film of cubic SrTiO3(110) on monoclinic La2Si2O7(011)
functional: r2SCAN+rVV10 with HSE06 band edges
VBO (SrTiO3 relative to La2Si2O7): -0.165 eV
CBO (SrTiO3 relative to La2Si2O7): -3.78 eV

Pnma SrHfO3(010) on Pnma SrSnO3(010)
functional: r2SCAN+rVV10 with HSE06 band edges
VBO (SrHfO3 relative to SrSnO3): 0.0409 eV
CBO (SrHfO3 relative to SrSnO3): 2.21 eV